First-principles data

Formula & Functional & Result \\
\hline
gas-phase oxidative addition WCp2 + HF → WHCp2F & ωB97X-D3(BJ) & activation entropy at 298 K and 1 bar (from separated reactants, triplet path) -131.6 J/(mol K); zero-point contribution to the activation enthalpy (from separated reactants, triplet path) 2.0 kJ/mol \\
gas-phase ligand exchange Cp2WH2 + TiCl4 → Cp2W(H)Cl + TiHCl3 & ωB97X-D3(BJ) & activation entropy at 298 K and 1 bar (from separated reactants, singlet path) -175.8 J/(mol K); zero-point contribution to the activation enthalpy (from separated reactants, singlet path) 3.2 kJ/mol \\
reaction of Al(CH3)2Cl with HBr to form Al(CH3)BrCl and CH4 in the gas phase & ωB97X-D3(BJ) & activation entropy at 298 K and 1 bar (from separated reactants, singlet path) -144.1 J/(mol K); zero-point contribution to the activation enthalpy (from separated reactants, singlet path) 2.0 kJ/mol \\
vapor-phase conversion of CuCl and GeH4 into CuH and GeH3Cl by exchange of ligands & ωB97X-D3(BJ) & activation entropy at 298 K and 1 bar (from separated reactants, singlet path) -125.3 J/(mol K); zero-point contribution to the activation enthalpy (from separated reactants, singlet path) 2.1 kJ/mol \\
gas-phase oxidative addition Rh(EtCp) + CH3CH2I → Rh(C2H5)(EtCp)I & ωB97X-D3(BJ) & activation entropy at 298 K and 1 bar (from separated reactants, triplet path) -182.8 J/(mol K); zero-point contribution to the activation enthalpy (from separated reactants, triplet path) -1.0 kJ/mol \\
reaction of Zr(OH)3Cl with H2O to form Zr(OH)4 and HCl in the gas phase & ωB97X-D3(BJ) & activation entropy at 298 K and 1 bar (from separated reactants, singlet path) -141.5 J/(mol K); zero-point contribution to the activation enthalpy (from separated reactants, singlet path) -5.7 kJ/mol \\
reaction of BBr2Cl with HCl to form BBrCl2 and HBr in the gas phase & ωB97X-D3(BJ) & activation entropy at 298 K and 1 bar (from separated reactants, singlet path) -138.4 J/(mol K); zero-point contribution to the activation enthalpy (from separated reactants, singlet path) -4.0 kJ/mol \\